Within DFT-HSE06, O-deficient site (V_O) with 2 F added, close to the a-Al2O3/a-InGaZn4O7 interface (a-Al2O3 side of interface 1, d = 0.2 Å) (remark: one site in one model; a nearby site is lower; a lower state of another sort isn't counted; a lower structure may be missing; not checked against measurements) is found to have an E_bind (>0 if bound) with respect to 2 separate F_i at 7.0 Å inside a-InGaZn4O7, EF at the a-InGaZn4O7 valence-band maximum of 2.29 eV and a binding energy of 2 F atoms relative to separate interstitials 7.0 Å into amorphous InGaZn4O7 (positive if bound), Fermi level in the middle of the amorphous InGaZn4O7 band gap of 0.93 eV.